First-principles data

compound  case  method  remark  result
gas-phase ligand-exchange reaction RuOF4 + AlI3 → RuOF3I + AlFI2  -  CCSD(T)//ωB97X-D3(BJ)  not checked against measurements  reaction enthalpy at 298 K -124.2 kJ/mol
amorphous Ga-Zn-O with Ga:Zn = 1:5  Zn atom (bonded to 4 O; 2.62 Å from the defect) at interstitial H (charge +1; as a hydroxyl; nearest metals Zn at 2.4 Å, Zn at 2.5 Å, Zn at 2.5 Å, Zn at 2.6 Å and Zn at 2.6 Å)  HSE06 on r2SCAN geometries  such values missed their lab check; a learned potential made the glass  quadrupole coupling C_Q of ⁶⁷Zn -19.9 MHz